{"formula": "SnSiS2Te2", "sg": "P21", "xc": "MS0", "median energy of optical excitations [eV]": 4.951}
{"formula": "RbCsAu4AsP", "sg": "F222", "xc": "r²SCAN+rVV10", "median energy of optical excitations [eV]": 2.479, "excess enthalpy over a mechanical mixture of I4̄m2 RbCsAu₄P₂ and I4̄m2 RbCsAu₄As₂ [meV atom⁻¹]": 0.405}
{"formula": "Ga₄GeMg₂N₈Sn", "sg": "Amm2", "xc": "PBEsol", "median energy of optical excitations [eV]": 6.415, "excess enthalpy over a mechanical mixture of Pmm2 MgGa₂SnN₄ and Pmm2 MgGa₂GeN₄ [meV atom⁻¹]": 4.931}
{"formula": "AlGaO₃ (aluminum gallium oxide)", "sg": "P6₁", "xc": "r²SCAN", "median energy of optical excitations [eV]": 11.74}
{"formula": "copper germanium selenide", "sg": "Cmc2₁", "xc": "HSE06", "median energy of optical excitations [eV]": 3.651}
{"formula": "Y₂LuScS₆ (yttrium lutetium scandium sulfide)", "sg": "C2/m", "xc": "PBEsol", "median energy of optical excitations [eV]": 4.788, "excess enthalpy over a mechanical mixture of Cmcm YLuS₃ and Cmcm YScS₃ [meV atom⁻¹]": 0.761}
{"formula": "Bi₃O₄S₈Sb₅", "sg": "Imm2", "xc": "EV93", "median energy of optical excitations [eV]": 2.146}
{"formula": "SrGaNbO₅ (strontium gallium niobium oxide)", "sg": "C2/c", "xc": "DD-RSH-CAM", "median energy of optical excitations [eV]": 11.22}
{"formula": "LiTiRhPb intermetallic", "sg": "F4̄3m", "xc": "EV93", "median energy of optical excitations [eV]": 2.379}
{"formula": "GeO₈Si₃", "sg": "P4̄", "xc": "HSE06+BSE", "median energy of optical excitations [eV]": 11.02}
{"formula": "β-beryllium oxide", "xc": "PBEsol", "median energy of optical excitations [eV]": 13.66}
{"formula": "HZO", "sg": "Pmn2₁", "xc": "r²SCAN+rVV10", "median energy of optical excitations [eV]": 8.888}
{"formula": "LiTiIrSn intermetallic", "sg": "F4̄3m", "xc": "WC", "median energy of optical excitations [eV]": 2.975}
{"formula": "tin sesquioxide", "sg": "R3̄", "xc": "HSE06+BSE", "median energy of optical excitations [eV]": 5.174}
{"formula": "In2AlPSbAs", "sg": "Pm", "xc": "HSE06", "median energy of optical excitations [eV]": 4.206}
{"formula": "Ag₂LiPSe₄", "sg": "I4̄2m", "xc": "HSE06", "median energy of optical excitations [eV]": 6.014, "excess enthalpy over a mechanical mixture of I4̄2m Li₃PSe₄ and I4̄2m Ag₃PSe₄ [meV atom⁻¹]": 3.477}
{"formula": "O₆Se₂Te", "sg": "P2₁/c", "xc": "HSE06", "median energy of optical excitations [eV]": 6.839}
{"formula": "BiMoN3", "sg": "C2/c", "xc": "HSE06", "median energy of optical excitations [eV]": 4.460}
{"formula": "Ga₂Al₃P₅ (gallium aluminum phosphide)", "sg": "Cm", "xc": "HSE06", "median energy of optical excitations [eV]": 5.533}
{"formula": "Ag₂CdSeSnTe₃", "sg": "Cm", "xc": "r²SCAN", "median energy of optical excitations [eV]": 3.029}
{"formula": "BiI₂LaO₂", "sg": "P4mm", "xc": "TASK", "median energy of optical excitations [eV]": 7.014}
{"formula": "CoRh3As4S4", "sg": "R3", "xc": "HSE06+BSE", "median energy of optical excitations [eV]": 3.794}
{"formula": "sodium thioarsenate", "sg": "Pmn2₁", "xc": "N12", "median energy of optical excitations [eV]": 6.490}
{"formula": "L-FMg₂N", "xc": "r²SCAN", "median energy of optical excitations [eV]": 8.934}